Computed values

[r²SCAN] PbRu2TiO6 [R3]: lattice constant a = 5.333 Å, lattice constant c = 14.32 Å
[PBEsol] I₂O₂Sr₂Zn [I4/mmm, #139]: mean electron effective mass = 0.32 m_e
[vdW-DF2] AlBa₂ (0 1 0) surface [C2/m, #12], 4.5-Å-thick slab: work function = 2.57 eV
[HSE06] Ir₂La₃PtSn₃ [P31m, #157], Ga-on-Sn substitution, 1 out of 9: density of states within about 0.4 eV of the Fermi level = 0.424 states/eV per atom
[HSE06] GaRu₄Ta₃ [C2/m, #12]: density of states within about 0.4 eV of the Fermi level = 0.455 states/eV per atom
[PBEsol] BCuHg₂S₄ [I4̄, #82] (remark: doubtful: the gap is so narrow that the bands may be inverted): hole mass (harmonic mean over directions) = 0.165 m_e
[r²SCAN] TiVSi4 [C2/m], neutral V vacancy, 36-atom cell: density of states within about 0.4 eV of the Fermi level = 0.348 states/eV per atom
[MN15-L] HfSSe [P1̄, #2], Cl-on-S substitution, 1 out of 12: calculated widest gap near the Fermi level = 1.259 eV, calculated gap between filled and empty levels = 0.000 eV
[v2-sregTM] PdIn2 [I4/mcm], (100) surface, 9.8 Å film: work function = 4.02 eV
[r²SCAN] CrNb₄Si₃ [I4/mcm, #140]: density of states within about 0.4 eV of the Fermi level = 0.608 states/eV per atom
[r2SCAN-L] BaAg6P2 [P4/mmm]: density of states within about 0.4 eV of the Fermi level = 0.256 states/eV per atom
[r2SCAN+SOC] Ir₄Mg₃Zr [P4/mmm, #123], Ru-on-Ir substitution, 1 out of 16: density of states within about 0.4 eV of the Fermi level = 0.469 states/eV per atom